Simulation summary

HSE06 on r²SCAN geometries predicts that a Zn atom (neighbours O at 1.89, 1.98 and 2.01 Å; H at 1.72 Å; nearest metal Ga at 3.12 Å; 1.72 Å from the defect) at an O vacancy holding two H (charge 0; as two H on metals; the missing O was bonded to 1 In, 1 Ga and 2 Zn; nearest metals Zn at 1.9 Å, Ga at 1.9 Å, Zn at 2.2 Å, In at 2.8 Å and Ga at 3.4 Å) in amorphous phase of In-Ga-Zn-O with 3:1:2 cation stoichiometry (remark: such values missed their lab check; a learned potential made the glass; the sign means little, as η is near 1) has an electric quadrupole interaction constant C_Q(⁶⁷Zn) of -17.0 MHz and a quadrupolar asymmetry of 0.99.